Computed values

AlCu14Au (Amm2) was studied in HISS, where its electronic DOS in a window of about ±0.4 eV centered on the Fermi energy equals 0.214 states/eV per atom.
Within rev-vdW-DF2, Al6CuNi3 (P3m1) is found to have an electronic DOS in a window of about ±0.4 eV centered on the Fermi energy of 0.230 states/eV per atom.